At the r²SCAN ΔSCF on r²SCAN+rVV10 geometries level, a C atom (in a molecule with no bond to the surface; bonded to 3 H and N; one of 6 alike) of intact adsorbed SiH(NMe2)3 on (101) face of alpha-cristobalite SiO2 carrying 4.9 hydroxyls per square nanometre as single silanols (0.61 nm⁻² coverage) (remark: not checked against measurements) shows a core-level C 1s binding-energy shift (relative to C bonded to 3 H and N in gaseous SiH(NMe2)3) of -0.25 eV, an initial-state part of the C 1s shift (relative to C bonded to 3 H and N in gaseous SiH(NMe2)3) of 0.45 eV and a final-state (screening) part of the C 1s shift (relative to C bonded to 3 H and N in gaseous SiH(NMe2)3) of -0.70 eV.